Computed values

* Mn₂PSi₂ (P4̄c2): PBE density 5.36 g/cm³, energy above competing phases 126 meV/atom, cohesive energy 4.44 eV/atom, states at Fermi level 0.50 per eV per atom
* orthorhombic perovskite O₃PbSr: an optimally tuned hybrid (PBE-based) tuned share of exact exchange at short range 18.3 %, spread of the Wannier function that it's tuned on 1.19 Å²